DFT results

Cs–Hf pair (neutral atoms, isolated), lowest-lying state found, central collision (b = 0), energy in the centre-of-mass frame by scalar-relativistic PBE0 (remark: not checked against measurements) -> r<sub>min</sub> at 300 eV 1.009 Å, r<sub>min</sub> at 1000 eV 0.749 Å, r<sub>min</sub> at 3000 eV 0.552 Å